{"compound": "ordered Ge₀.₃Si₀.₇", "space_group": "Cm, monoclinic", "method": "r²SCAN", "conduction-band effective mass [m₀]": 0.26}
{"compound": "ZrSiC₂", "space_group": "P6₃mc, hexagonal", "method": "RPBE", "conduction-band effective mass [m₀]": 0.23}
{"compound": "Li₂TaNbO₆", "space_group": "P4/m, tetragonal", "method": "PW91", "conduction-band effective mass [m₀]": 0.46}
{"compound": "Sc2AlGaO6", "space_group": "Cm", "method": "GGA-PBEsol", "conduction-band effective mass [m₀]": 0.57}
{"compound": "CsScMo₂O₈", "space_group": "P3̄m1, trigonal", "system": "+1% uniaxial strain along [1-100], other dimensions held", "method": "r²SCAN", "conduction-band effective mass [m₀]": 1.16}
{"compound": "Y₂ScInN₄", "space_group": "P2/m, monoclinic", "system": "-0.8% biaxial strain in the (001) plane", "method": "LDA", "conduction-band effective mass [m₀]": 0.24}
{"compound": "Cu₃TeS₃Cl", "space_group": "R3m, rhombohedral", "system": "-0.8% biaxial strain in the (10-10) plane", "method": "GGA-PBE", "conduction-band effective mass [m₀]": 0.37}
{"compound": "BrF3", "space_group": "Cmc21", "system": "+3% uniaxial strain along [001]", "method": "r2SCAN+D3(BJ)", "remark": "doubtful", "conduction-band effective mass [m₀]": 1.68}
{"compound": "Ge₃Hf₃N₈", "space_group": "R3, rhombohedral", "method": "GGA-PBEsol", "conduction-band effective mass [m₀]": 0.31}
{"compound": "In3AlO6", "space_group": "R3", "system": "-1% biaxial strain in the (10-10) plane", "method": "LDA", "conduction-band effective mass [m₀]": 0.23}
{"compound": "Ba₃ZrTi₂O₉", "space_group": "P3̄m1, trigonal", "system": "+4.5% shear strain between [0001] and [1-100]", "method": "GGA-PBE", "conduction-band effective mass [m₀]": 0.62}
{"compound": "InGaAlP₃", "space_group": "Imm2, orthorhombic", "system": "+3% biaxial strain in the (001) plane", "method": "GGA-PBE", "conduction-band effective mass [m₀]": 0.17}
{"compound": "ordered In₀.₅Al₀.₅Sb", "space_group": "P4̄m2, tetragonal", "system": "+1% uniaxial strain along [100]", "method": "mBJ", "remark": "doubtful", "conduction-band effective mass [m₀]": 0.08}
{"compound": "CdZnAl₄O₈", "space_group": "F4̄3m, cubic", "system": "at 20 GPa", "method": "GGA-PBEsol", "conduction-band effective mass [m₀]": 0.36}
{"compound": "ordered AlP₀.₅As₀.₅", "space_group": "R3m, rhombohedral", "system": "on the lattice of Ga2PAs", "method": "PBE+SOC", "conduction-band effective mass [m₀]": 0.32}
{"compound": "NaInTe₂", "space_group": "I4/mcm, tetragonal", "method": "GGA-PBE", "conduction-band effective mass [m₀]": 0.21}
{"compound": "Hg2ZnS3", "space_group": "C2", "method": "GGA-PBE", "conduction-band effective mass [m₀]": 0.47}
{"compound": "Pb2SnTiO6", "space_group": "Fm-3m", "system": "-1.5% biaxial strain in the (001) plane", "method": "PBEsol+U", "conduction-band effective mass [m₀]": 0.27}
{"compound": "Rb2LiLuCl6", "space_group": "R-3m", "method": "r²SCAN", "conduction-band effective mass [m₀]": 1.07}
{"compound": "GaB₃N₃As", "space_group": "Pmm2, orthorhombic", "method": "r2SCAN+D3(BJ)", "remark": "doubtful", "conduction-band effective mass [m₀]": 0.63}
{"compound": "ordered WS₀.₂₅Se₁.₇₅", "space_group": "Pm, monoclinic", "system": "-1% biaxial strain in the (001) plane", "method": "GFN1-xTB (tight binding)", "remark": "doubtful", "conduction-band effective mass [m₀]": 0.52}
{"compound": "CuMn₂BiSe₄", "space_group": "Cm, monoclinic", "system": "+2% uniaxial strain along [010], other dimensions held", "method": "GGA-PBEsol", "conduction-band effective mass [m₀]": 0.92}
{"compound": "ordered Mg₀.₂Zn₀.₈O", "space_group": "R3m, rhombohedral", "system": "at 5 GPa", "method": "GGA-PBEsol", "conduction-band effective mass [m₀]": 0.18}
{"compound": "β-Sn3N4", "space_group": "P63/m", "method": "GLLB-SC", "conduction-band effective mass [m₀]": 0.13}
{"compound": "Ba₂SnTiO₆", "space_group": "Fm3̄m, cubic", "system": "-3% uniaxial strain along [110]", "method": "GGA-PBE", "remark": "doubtful", "conduction-band effective mass [m₀]": 0.50}
{"compound": "K₂TeOF₄", "space_group": "Cmcm, orthorhombic", "method": "SCAN", "conduction-band effective mass [m₀]": 1.59}
{"compound": "K2Li8NbVO10", "space_group": "P1", "method": "GGA-PBE", "remark": "doubtful", "conduction-band effective mass [m₀]": 9.23}
{"compound": "CdPbSe₂", "space_group": "P3m1, trigonal", "method": "GGA-PBE", "conduction-band effective mass [m₀]": 0.35}
{"compound": "SnGe2SiO8", "space_group": "P3", "method": "GGA-PBEsol", "conduction-band effective mass [m₀]": 0.52}
{"compound": "Mg₂SnSiN₄", "space_group": "C2, monoclinic", "system": "+1.2% biaxial strain in the (001) plane", "method": "GGA-PBE", "conduction-band effective mass [m₀]": 0.24}
{"compound": "RbOH", "space_group": "Cmcm, orthorhombic", "system": "+4.5% shear strain between [010] and [001]", "method": "optB86b-vdW", "conduction-band effective mass [m₀]": 0.44}
{"compound": "WGePbO₆", "space_group": "P2, monoclinic", "system": "on the lattice of ZrGePbO6", "method": "LAK", "remark": "doubtful", "conduction-band effective mass [m₀]": 1.18}